With GFN1-xTB (tight binding), we obtain for SiGe3C4 (space group Cm) a hole effective mass (harmonic mean over directions) of 0.818 mₑ.
With r2SCAN meta-GGA, we obtain for Zn₃SSe₂ (space group Cc) a hole effective mass (harmonic mean over directions) of 0.321 mₑ.